Within LDA, NbP (P-6m2) (remark: doubtful) is found to have a N(E) within ~0.2 eV of EF of 0.267 states/eV per atom.
TiSiP₂I₂ (Pm) (pressure: 2 GPa) was studied in LDA, where its N(E) within ~0.2 eV of EF equals 0.327 states/eV per atom.
CoIr₂Ru₂ (R3m) (uniaxially strained by +4.5% along [0001]) was studied in PBEsol, where its N(E) within ~0.2 eV of EF equals 1.149 states/eV per atom, its spin polarization near the Fermi level equals -10.33 %, its largest local spin magnetic moment μ_spin equals 1.523 μ_B, its E_strained − E_unstrained equals 43.83 meV per atom and its uniaxial stress (tension positive) equals 22.82 GPa.
Al₂TaZr₃C₂ (P3m1) (+1.5% [0001] uniaxial strain, lateral dimensions fixed) was studied in PBE, where its N(E) within ~0.2 eV of EF equals 0.360 states/eV per atom, its E_strained − E_unstrained equals 2.566 meV per atom and its uniaxial stress (tension positive) equals 3.414 GPa.
ordered CoGe₀.₅Si₀.₅ (P4/mmm) was studied in LDA, where its N(E) within ~0.2 eV of EF equals 0.981 states/eV per atom, its ⟨vF⟩ equals 2.732 10⁵ m/s, its spin polarization near the Fermi level equals -45.69 % and its largest local spin magnetic moment μ_spin equals 0.483 μ_B.
NdVO3 (Pm-3m) was studied in r2SCAN+rVV10, where its N(E) within ~0.2 eV of EF equals 1.446 states/eV per atom, its spin polarization near the Fermi level equals 99.67 % and its largest local spin magnetic moment μ_spin equals 3.085 μ_B.
Within PBE, Al2Ir (P4/mmm) is found to have a N(E) within ~0.2 eV of EF of 0.330 states/eV per atom.
Within PBEsol, FeRuSc₂O₆ (Pmm2) is found to have a N(E) within ~0.2 eV of EF of 0.377 states/eV per atom, a spin polarization near the Fermi level of -63.58 % and a largest local spin magnetic moment μ_spin of 3.432 μ_B.
HfNbO4 (P-4m2) was studied in PBE, where its N(E) within ~0.2 eV of EF equals 0.662 states/eV per atom.
Within optB86b-vdW, P (Cmce) (+2.4% biaxial strain in the (010) plane) is found to have a N(E) within ~0.2 eV of EF of 0.019 states/eV per atom, an E_strained − E_unstrained of 10.13 meV per atom and a mean in-plane stress σ∥ (positive = tensile) of 3.433 GPa.
TaTiSi₄ (F222) (pressure: 12 GPa) was studied in WC, where its N(E) within ~0.2 eV of EF equals 0.244 states/eV per atom.
Al₂Cu₂Rh (R3m) was studied in LAK, where its N(E) within ~0.2 eV of EF equals 0.431 states/eV per atom.
Co2NiSn (Fm-3m) was studied in LDA, where its N(E) within ~0.2 eV of EF equals 1.531 states/eV per atom, its ⟨vF⟩ equals 1.957 10⁵ m/s, its spin polarization near the Fermi level equals -59.24 % and its largest local spin magnetic moment μ_spin equals 0.824 μ_B.
Within WC, GaInNAs (P3m1) is found to have a N(E) within ~0.2 eV of EF of 0.318 states/eV per atom.
VNbO4 (Cmmm) (-3.6% uniaxial strain along [100], other dimensions held) was studied in PBEsol, where its N(E) within ~0.2 eV of EF equals 0.641 states/eV per atom, its spin polarization near the Fermi level equals 84.48 %, its largest local spin magnetic moment μ_spin equals 1.473 μ_B, its E_strained − E_unstrained equals 25.64 meV per atom and its uniaxial stress (tension positive) equals -20.76 GPa.
Pt₆FeMn (P4/mmm) (ε_biax = +1.6% in the (100) plane) was studied in PBE, where its N(E) within ~0.2 eV of EF equals 0.799 states/eV per atom, its spin polarization near the Fermi level equals 3.51 % and its largest local spin magnetic moment μ_spin equals 3.801 μ_B.
Mo₂W₅ (I4/mmm) (ε_biax = -1.2% in the (001) plane) was studied in PBEsol, where its N(E) within ~0.2 eV of EF equals 0.503 states/eV per atom, its E_strained − E_unstrained equals 8.449 meV per atom and its mean in-plane stress σ∥ (positive = tensile) equals -7.217 GPa.
Within PBEsol, V3NbC4 (P4/mmm) is found to have a N(E) within ~0.2 eV of EF of 0.551 states/eV per atom.
NiPdGe₂ (Pmn2₁) (ε_biax = +1.5% in the (001) plane) was studied in rev-vdW-DF2, where its N(E) within ~0.2 eV of EF equals 0.310 states/eV per atom.
Within PBEsol, BTaSi₂ (R3m) (pressure: 8 GPa) is found to have a N(E) within ~0.2 eV of EF of 0.372 states/eV per atom and a ⟨vF⟩ of 5.882 10⁵ m/s.
Within PBE, hexagonal TiB₂ is found to have a N(E) within ~0.2 eV of EF of 0.132 states/eV per atom.
Within LDA, GaIn₂S₄ (P3m1) is found to have a N(E) within ~0.2 eV of EF of 0.423 states/eV per atom.
Au2Ag2In (P3m1) was studied in r2SCAN, where its N(E) within ~0.2 eV of EF equals 0.279 states/eV per atom.
TiPdSi2 (Pmc21) (+1% biaxial strain in the (100) plane, other dimensions held) was studied in PBEsol, where its N(E) within ~0.2 eV of EF equals 0.435 states/eV per atom, its E_strained − E_unstrained equals 2.384 meV per atom and its mean in-plane stress σ∥ (positive = tensile) equals 3.064 GPa.